Simulation summary

## Li2Al2SSe3 [C2]
DFT-LDA results
E_f: -1.2 eV/atom

## scheelite-type CaMoO₄
DFT (PBEsol) results
frequency of the highest optical mode at Γ in the computed cell: 878.8 cm-1